[revPBE] TiWRh2 (space group P4/mmm) (remark: doubtful: it includes the strain energy of another functional's geometry): formation energy = -0.37 eV/atom
[GGA-PBE] Ta2S5 (tantalum sulfide) (space group Cmmm): formation energy = -0.64 eV/atom
[AM05] PbBi2Te4 (lead bismuth telluride) (space group I-4m2): formation energy = -0.15 eV/atom [experimental value: PbBi2Te4 (R-3m): formation enthalpy = -150 kJ/mol]
[r²SCAN] α-moly disilicide (space group I4/mmm): formation energy = -0.47 eV/atom [experimental value: formation enthalpy = -131.8 kJ/mol (tetragonal, 298 K)]
[SevenNet-0+D3(BJ) (machine-learned potential)] ordered Ge0.25Si0.75O2 (space group P3): formation energy = -2.53 eV/atom
[MACE-MPA-0 (machine-learned potential)] Pb3ZnS2Se2 (space group Cm): formation energy = -0.49 eV/atom
[GGA-PBE] MoAlN (space group P4/nmm): formation energy = -0.14 eV/atom
[SevenNet-0 (machine-learned potential)] Ga6P5As (space group P-4m2): formation energy = -0.41 eV/atom
[PET-OMAD-S (machine-learned potential)] ordered Hg0.5Zn0.5Ga2S4 (space group C2): formation energy = -0.66 eV/atom
[PET-MAD-S 1.6 (machine-learned potential)] Pb3Si3N8 (space group Pm): formation energy = 0.05 eV/atom
[MACE-MPA-0+D3(BJ) (machine-learned potential)] KLaTe2 (potassium lanthanum telluride) (space group R-3m): formation energy = -1.48 eV/atom
[PBEsol+D3(BJ)] K2PbSnI6 (potassium lead tin iodide) (space group P4/mmm) (remark: doubtful: it includes the strain energy of another functional's geometry): formation energy = -1.24 eV/atom
[GGA-PBE] BaPbNb2O6 (barium lead niobium oxide) (space group P4/mmm) (remark: doubtful: it includes the strain energy of another functional's geometry): formation energy = -2.38 eV/atom
[PBE+U] TmEuB12 (thulium europium boride) (space group P4/mmm): formation energy = -0.41 eV/atom
[GGA-PBEsol] NbMoTe4 (niobium molybdenum telluride), two-dimensional structure: formation energy = -0.34 eV/atom
[GGA-PBEsol] LiIrZn2 intermetallic (space group Fm-3m): formation energy = -0.32 eV/atom